Calculated properties

binding of the HO$_2$⁻ anion to [Cu(H$_2$O)$_6$]²⁺ yielding [Cu(HO$_2$)(H$_2$O)$_4$]⁺ + 2 H$_2$O in water, ligand, in any protonation state: peroxide / ωB97M-V/SMD//B3LYP-D4 with 12 explicit outer waters (remark: this method missed its lab check; the method's mean absolute error on like measurements is 1.8 log units) / log10 of the binding constant at 25 °C: 7.2 / standard Gibbs energy of reaction at 25 °C: -41.1 kJ/mol
aqueous complexation reaction [Zn(NH$_3$)$_2$(H$_2$O)$_4$]2+ + NH$_3$ = [Zn(NH$_3$)$_3$(H$_2$O)$_3$]2+ + H$_2$O / PBE0-D3(BJ)/SMD//B3LYP-D4 with 12 explicit outer waters (remark: the same calculation in ωB97M-V/SMD missed its lab check; the method's mean absolute error on like measurements is 2.2 log units) / log10 of the binding constant at 25 °C: 2.3
aqueous binding of C$_4$H$_5$NO$_4$²⁻ to [Zn(H$_2$O)$_6$]²⁺ yielding [Zn(C$_4$H$_5$NO$_4$)(H$_2$O)$_3$] + 3 H$_2$O, ligand, in any protonation state: L-aspartate / ωB97M-V/C-PCM//B3LYP-D4 with no outer waters (remark: the same calculation in ωB97M-V/SMD missed its lab check) / log10 of the binding constant at 25 °C: 25.6
formation of [VF$_5$(H$_2$O)]²⁻ from [VF$_4$(H$_2$O)$_2$]⁻ and F⁻ with loss of H$_2$O in aqueous solution / r2SCAN-D4/SMD//B3LYP-D4 with no outer waters (remark: the same calculation in ωB97M-V/SMD missed its lab check; the method's mean absolute error on like measurements is 8.8 log units) / log10 of the binding constant at 25 °C: 10.0
conversion of [TaF$_5$(H$_2$O)$_2$] to [TaF$_6$]⁻ in water by uptake of one F⁻ ion and loss of 2 H$_2$O / ωB97M-V/SMD//B3LYP-D4 with 12 explicit outer waters plus a DLPNO-CCSD(T) correction found without them (remark: the same calculation in ωB97M-V/SMD missed its lab check; the method's mean absolute error on like measurements is 2.3 log units) / log10 of the binding constant at 25 °C: 7.7
displacement of H$_2$O from [Ru(H$_2$O)$_6$]³⁺ by C$_3$H$_4$N$_2$ to form [Ru(C$_3$H$_4$N$_2$)(H$_2$O)$_5$]³⁺ in aqueous solution, ligand, in any protonation state: imidazole / r2SCAN-D4/SMD//B3LYP-D4 with no outer waters (remark: the same calculation in ωB97M-V/SMD missed its lab check; the method's mean absolute error on like measurements is 8.8 log units) / log10 of the binding constant at 25 °C: 12.7
aqueous complexation reaction [Zn(H$_2$O)$_6$]2+ + C$_7$H$_6$N$_2$ = [Zn(C$_7$H$_6$N$_2$)(H$_2$O)$_5$]2+ + H$_2$O, ligand, in any protonation state: benzimidazole / ωB97M-V/SMD//B3LYP-D4 with 12 explicit outer waters (remark: this method missed its lab check; the method's mean absolute error on like measurements is 1.8 log units) / log10 of the binding constant at 25 °C: 5.3 / standard Gibbs energy of reaction at 25 °C: -30.5 kJ/mol
displacement of H$_2$O from [Ga(C$_2$H$_3$N$_3$)(H$_2$O)$_5$]³⁺ by C$_2$H$_3$N$_3$ to form [Ga(C$_2$H$_3$N$_3$)$_2$(H$_2$O)$_4$]³⁺ in aqueous solution, ligand, in any protonation state: 1,2,4-triazole / r2SCAN-D4/SMD//B3LYP-D4 with no outer waters (remark: the same calculation in ωB97M-V/SMD missed its lab check; the method's mean absolute error on like measurements is 8.8 log units) / log10 of the binding constant at 25 °C: 2.8
conversion of aqueous [Al(C$_2$H$_3$O$_2$)(H$_2$O)$_5$]²⁺ to [Al(C$_2$H$_3$O$_2$)$_2$(H$_2$O)$_4$]⁺ by uptake of C$_2$H$_3$O$_2$⁻ and loss of H$_2$O, ligand, in any protonation state: acetate / r2SCAN-D4/SMD//B3LYP-D4 with 12 explicit outer waters (remark: the same calculation in ωB97M-V/SMD missed its lab check; the method's mean absolute error on like measurements is 1.9 log units) / log10 of the binding constant at 25 °C: 0.9
the aqueous equilibrium [Au(S2O3)(H2O)]⁻ + S2O3²⁻ ⇌ [Au(S2O3)2]³⁻ + H2O, ligand, in any protonation state: thiosulfate / ωB97M-V/C-PCM//B3LYP-D4 with no outer waters (remark: the same calculation in ωB97M-V/SMD missed its lab check) / log10 of the binding constant at 25 °C: 16.9
the aqueous equilibrium [Cu(H2O)4]⁺ + N2H4 ⇌ [Cu(N2H4)(H2O)2]⁺ + 2 H2O, ligand, in any protonation state: hydrazine / r2SCAN-D4/SMD//B3LYP-D4 with no outer waters (remark: the same calculation in ωB97M-V/SMD missed its lab check; the method's mean absolute error on like measurements is 8.8 log units) / log10 of the binding constant at 25 °C: 8.9
reaction [Sn(H$_2$O)$_5$]²⁺ + F⁻ ⇌ [SnF(H$_2$O)$_3$]⁺ + 2 H$_2$O in aqueous solution / DLPNO-CCSD(T)/CBS//B3LYP-D4 plus ωB97M-V/SMD solvation with no outer waters (remark: the same calculation in ωB97M-V/SMD missed its lab check; the method's mean absolute error on like measurements is 9.5 log units) / log10 of the binding constant at 25 °C: 25.2
aqueous ligand exchange [Ru(H$_2$O)$_6$]³⁺ + C$_2$O$_4$²⁻ → [Ru(C$_2$O$_4$)(H$_2$O)$_4$]⁺ + 2 H$_2$O, ligand, in any protonation state: oxalate / ωB97M-V/C-PCM//B3LYP-D4 with no outer waters (remark: the same calculation in ωB97M-V/SMD missed its lab check) / log10 of the binding constant at 25 °C: 40.3
equilibrium [CrF$_3$(H$_2$O)$_3$](aq) + F⁻(aq) ⇌ [CrF$_4$(H$_2$O)$_2$]⁻(aq) + H$_2$O / PBE0-D3(BJ)/SMD//B3LYP-D4 with 12 explicit outer waters (remark: the same calculation in ωB97M-V/SMD missed its lab check; the method's mean absolute error on like measurements is 2.2 log units) / log10 of the binding constant at 25 °C: 1.3
aqueous complexation reaction [Ni(NH$_3$)$_5$(H$_2$O)]2+ + NH$_3$ = [Ni(NH$_3$)$_6$]2+ + H$_2$O / ωB97M-V/SMD//B3LYP-D4 with 12 explicit outer waters (remark: this method missed its lab check; the method's mean absolute error on like measurements is 1.8 log units) / log10 of the binding constant at 25 °C: 1.0 / standard Gibbs energy of reaction at 25 °C: -5.5 kJ/mol
the aqueous equilibrium [Fe(NH2OH)2(H2O)4]³⁺ + NH2OH ⇌ [Fe(NH2OH)3(H2O)3]³⁺ + H2O, ligand, in any protonation state: hydroxylamine / PBE0-D3(BJ)/SMD//B3LYP-D4 with 12 explicit outer waters (remark: the same calculation in ωB97M-V/SMD missed its lab check; the method's mean absolute error on like measurements is 2.2 log units) / log10 of the binding constant at 25 °C: 5.5
aqueous equilibrium [Ag(CN)2]⁻ + CN⁻ ⇌ [Ag(CN)3]²⁻, ligand, in any protonation state: cyanide / r2SCAN-D4/SMD//B3LYP-D4 with no outer waters (remark: the same calculation in ωB97M-V/SMD missed its lab check; the method's mean absolute error on like measurements is 8.8 log units) / log10 of the binding constant at 25 °C: 1.7
the aqueous equilibrium [VO(H2O)5]²⁺ + F⁻ ⇌ [VOF(H2O)4]⁺ + H2O / LC-ωPBE-D3(BJ)/SMD//B3LYP-D4 with no outer waters (remark: the same calculation in ωB97M-V/SMD missed its lab check; the method's mean absolute error on like measurements is 8.8 log units) / log10 of the binding constant at 25 °C: 21.0
aqueous complexation reaction [Pd(NH$_2$OH)(H$_2$O)$_3$]2+ + NH$_2$OH = [Pd(NH$_2$OH)$_2$(H$_2$O)$_2$]2+ + H$_2$O, ligand, in any protonation state: hydroxylamine / DLPNO-CCSD(T)/CBS//B3LYP-D4 plus ωB97M-V/SMD solvation with no outer waters (remark: the same calculation in ωB97M-V/SMD missed its lab check; the method's mean absolute error on like measurements is 9.5 log units) / log10 of the binding constant at 25 °C: 10.3
displacement of H$_2$O from [Au(H$_2$O)$_4$]³⁺ by C$_2$H$_7$NO to form [Au(C$_2$H$_8$NO)(OH)(H$_2$O)$_2$]³⁺ in aqueous solution, ligand, in any protonation state: ethanolamine / PBE0-D3(BJ)/SMD//B3LYP-D4 with no outer waters (remark: the same calculation in ωB97M-V/SMD missed its lab check; the method's mean absolute error on like measurements is 8.8 log units; a structure keeps a stray imaginary mode) / log10 of the binding constant at 25 °C: 30.6
complex formation in water (C$_5$H$_7$NO$_4$²⁻ + [Al(H$_2$O)$_6$]³⁺ ⇌ [Al(C$_5$H$_8$NO$_4$)(OH)(H$_2$O)$_4$]⁺ + H$_2$O), ligand, in any protonation state: L-glutamate / r2SCAN-D4/SMD//B3LYP-D4 with no outer waters (remark: the same calculation in ωB97M-V/SMD missed its lab check; the method's mean absolute error on like measurements is 8.8 log units) / log10 of the binding constant at 25 °C: 29.3
substitution of H$_3$SiO$_4$⁻ for H$_2$O in aqueous [Bi(H$_2$O)$_8$]³⁺ to form [Bi(H$_3$SiO$_4$)(H$_2$O)$_7$]²⁺, ligand, in any protonation state: silicate / r2SCAN-D4/SMD//B3LYP-D4 with no outer waters (remark: the same calculation in ωB97M-V/SMD missed its lab check; the method's mean absolute error on like measurements is 8.8 log units) / log10 of the binding constant at 25 °C: 16.6
the aqueous equilibrium [Ga(H2O)6]³⁺ + C3H3NS ⇌ [Ga(C3H3NS)(H2O)5]³⁺ + H2O, ligand, in any protonation state: thiazole / ωB97M-V/C-PCM//B3LYP-D4 with no outer waters (remark: the same calculation in ωB97M-V/SMD missed its lab check) / log10 of the binding constant at 25 °C: 5.4
aqueous complexation reaction [Mn(NH$_3$)$_4$(H$_2$O)$_2$]2+ + NH$_3$ = [Mn(NH$_3$)$_5$(H$_2$O)]2+ + H$_2$O / r2SCAN-D4/SMD//B3LYP-D4 with 12 explicit outer waters (remark: the same calculation in ωB97M-V/SMD missed its lab check; the method's mean absolute error on like measurements is 1.9 log units) / log10 of the binding constant at 25 °C: 0.0